1. HfNb2Si2C5 (Cm, no. 8), vanadium at the Nb position (site 1 of 2), 1/6 substitution: optB88-vdW density of states within about 0.4 eV of the Fermi level 0.372 states/eV per atom
2. ZrTaMo2S8 (P-6m2, no. 187), Vac_Mo[0] defect, 36-atom supercell: HSE06 density of states within about 0.4 eV of the Fermi level 0.188 states/eV per atom
3. Au3Ag7Sn (P3m1, no. 156), Vac_Ag[0] defect (next to 7 Ag, 2 Au and 2 Sn), 33-atom supercell: optB88-vdW density of states within about 0.4 eV of the Fermi level 0.291 states/eV per atom
4. Hf2TiV2S10 (P-3m1, no. 164), Va_S[0] defect (site 2 of 5), 45-atom supercell: vdW-DF-C09 density of states within about 0.4 eV of the Fermi level 0.471 states/eV per atom, spin polarisation near the Fermi level 59.43 %, net spin moment of the cell 7.868 μB, largest spin moment on one atom 1.180 μB
5. Pt2AgGa (P4/mmm, no. 123), Al_Ga defect, 1/8 substitution: r2SCAN density of states within about 0.4 eV of the Fermi level 0.243 states/eV per atom
6. FeCoAl2 (Pmma, no. 51), Ge_Al defect (next to 2 Co and 6 Fe), 1/16 substitution: r²SCAN+rVV10 (remark: doubtful: the cells may be in different spin or electronic states, so their differences needn't come from the stated change) density of states within about 0.4 eV of the Fermi level 0.453 states/eV per atom, spin polarisation near the Fermi level 12.88 %, net spin moment of the cell 0.803 μB, largest spin moment on one atom 1.953 μB
7. TaWSSe3 (P-6m2, no. 187): r²SCAN+rVV10 density of states within about 0.4 eV of the Fermi level 0.380 states/eV per atom
8. HfPd3Al2 (P-3m1, no. 164), Au_Pd defect (next to 7 Al, 1 Hf and 6 Pd), 1/18 substitution: r²SCAN-L density of states within about 0.4 eV of the Fermi level 0.457 states/eV per atom
9. YB6 (Pm-3m, no. 221), Ru_Y defect, 1/8 substitution: PBEsol density of states within about 0.4 eV of the Fermi level 0.117 states/eV per atom
10. CuTe2Se2 (P-1, no. 2), Vac_Te[0] defect, 30-atom supercell: PBEsol density of states within about 0.4 eV of the Fermi level 0.419 states/eV per atom
11. In4Al2N5As (Cm, no. 8), Zn_Al defect (4-fold site), 1/6 substitution: r²SCAN+SOC density of states within about 0.4 eV of the Fermi level 0.036 states/eV per atom
12. SrPdAuSi2 (I-4m2, no. 119), Ga_Si defect, 1/10 substitution: PBEsol density of states within about 0.4 eV of the Fermi level 0.446 states/eV per atom
13. MgYAl4 (P-3m1), Au substituting for Mg, 1 in 6: r²SCAN+SOC density of states within about 0.4 eV of the Fermi level 0.406 states/eV per atom
14. Zr4MoIn3 (P4/mmm, no. 123), Zr_Mo[0] defect, 32-atom supercell: PBEsol density of states within about 0.4 eV of the Fermi level 0.699 states/eV per atom
15. Ni2Al9 (P21/c), neutral Ni vacancy, 44-atom cell: PBEsol density of states within about 0.4 eV of the Fermi level 0.340 states/eV per atom
16. PtSbSe (Pmn21): TPSS (remark: doubtful: the average over energy may be far from the value at the Fermi level itself, and can even change the other way) density of states within about 0.4 eV of the Fermi level 0.444 states/eV per atom
17. RuSn2 (I4/mcm, no. 140), As_Sn defect, 1/16 substitution: HSE06 density of states within about 0.4 eV of the Fermi level 0.428 states/eV per atom
18. Sc6Sn2O (P-3m1, no. 164): r²SCAN-L density of states within about 0.4 eV of the Fermi level 1.093 states/eV per atom
19. ScCu5 (P6/mmm, no. 191), Pd_Cu defect (6-fold site), doped with 10% palladium: PBEsol density of states within about 0.4 eV of the Fermi level 0.529 states/eV per atom
20. ZrTa2Si2 (P4/mbm, no. 127): PBEsol density of states within about 0.4 eV of the Fermi level 0.341 states/eV per atom
21. LuAuAl (P31m, no. 157): BEEF-vdW density of states within about 0.4 eV of the Fermi level 0.489 states/eV per atom
22. Ba2Al7Ge (P-4m2, no. 115), Sn_Al defect (site 3 of 5), 1/28 substitution: HSE06 density of states within about 0.4 eV of the Fermi level 0.227 states/eV per atom
23. Ti2SnN (P63/mmc), neutral Ti vacancy, 32-atom cell: SCAN+rVV10 density of states within about 0.4 eV of the Fermi level 0.598 states/eV per atom
24. Ca2Pt3PdAl4 (P-4m2, no. 115), Ir_Pt defect (4-fold site), 1/12 substitution: r²SCAN+SOC density of states within about 0.4 eV of the Fermi level 0.453 states/eV per atom
25. V (Im-3m, no. 229), Lu_V defect, 1/32 substitution: PBEsol density of states within about 0.4 eV of the Fermi level 1.593 states/eV per atom
26. Hf2TiCN2 (P-3m1, no. 164), Nb_Hf defect, 1/8 substitution: r2SCAN density of states within about 0.4 eV of the Fermi level 0.338 states/eV per atom
27. KFeF3 (Pm-3m), O substituting for F, 4.17% O: HISS density of states within about 0.4 eV of the Fermi level 0.101 states/eV per atom, spin polarisation near the Fermi level -99.92 %, net spin moment of the cell 33 μB, largest spin moment on one atom 3.813 μB
28. Hf3AlCN (P-3m1, no. 164): HSEsol density of states within about 0.4 eV of the Fermi level 0.282 states/eV per atom
29. Ti2AgAl3 (R-3m): optB86b-vdW density of states within about 0.4 eV of the Fermi level 0.876 states/eV per atom, spin polarisation near the Fermi level -4.29 %
30. Zr3Pt5 (P4/mmm, no. 123), Sc_Zr defect (14-fold site), 1/12 substitution: HSE06 density of states within about 0.4 eV of the Fermi level 0.358 states/eV per atom
31. Ba8Sb5Te (I-4, no. 82): HISS density of states within about 0.4 eV of the Fermi level 0.650 states/eV per atom
32. La5Pd2Au (I4/mcm), neutral Au vacancy, 32-atom cell: PBEsol density of states within about 0.4 eV of the Fermi level 1.158 states/eV per atom